Calculated properties

Within r²SCAN, dangling bond on a germanium atom with two Ge and one O nearest neighbors, in the vicinity of the GeO$_2$/Ge(001) interface (0.8 Å deep in Ge, measured from interface 1) (remark: one site in one model; shallow levels aren't counted) is found to have a stable defect charge at E$_F$ − E$_V$ = 0, with E$_V$ that of Ge of 0.00 e and a charge state of lowest formation energy at the Ge conduction band minimum of -1 e.